Compound, Case, Method, S² expectation value at an internuclear distance of 0.25 Å, S² expectation value at an internuclear distance of 0.3 Å, S² expectation value at an internuclear distance of 0.35 Å, S² expectation value at an internuclear distance of 0.4 Å, S² expectation value at an internuclear distance of 0.45 Å, S² expectation value at an internuclear distance of 0.5 Å
an isolated pair of neutral Co and Tc atoms, "lowest electronic state found, spin-unrestricted", scalar-relativistic r2SCAN, 2.00, 0.00, 2.01, 2.01, 2.02, 2.02